{"formula": "Sr3Ni2O5", "sg": "Immm, #71", "xc": "r2SCAN", "atomic volume [Å³/atom]": 13.6}
{"formula": "RbCuF6", "sg": "R-3, #148", "xc": "r2SCAN+rVV10", "remark": "doubtful", "directionally averaged hole effective mass (harmonic mean) [mₑ]": 9.236}
{"formula": "Sr3Sc4O9", "sg": "R3, #146", "xc": "HSE06", "calculated density [g/cm³]": 4.430, "mean nearest-neighbour (NN) spacing [Å]": 2.150, "lattice parameter a [Å]": 5.674, "c-axis lattice parameter [Å]": 23.66, "mean distance d_avg of the 6 nearest atoms from the Sc site [Å]": 2.131}
{"formula": "Ti3Sn", "sg": "Pm-3m", "xc": "HSE12s", "remark": "doubtful: the average over energy may be far from the value at the Fermi level itself, and can even change the other way", "mean density of states in a window of roughly ±0.2 eV centred on EF [states/eV per atom]": 0.896}
{"formula": "CaRhO6Br", "sg": "P312, #149", "case": "+2.4% biaxial (0001) strain at constant perpendicular cell length", "xc": "CHGNet 0.3.0 (machine-learned potential)", "elastic strain energy [meV per atom]": 14.74, "average in-plane stress (tensile positive) [GPa]": 6.523}
{"formula": "BeCd3TeS3", "sg": "Amm2, #38", "xc": "PBEsol0", "calculated bandgap energy [eV]": 2.54}
{"formula": "RbRhS2", "sg": "R3m", "xc": "PBEsol", "calculated bandgap energy [eV]": 0.99}
{"formula": "Hf2MoGe2", "sg": "P4/mbm, #127", "xc": "PBEsol", "calculated bandgap energy [eV]": 0.00}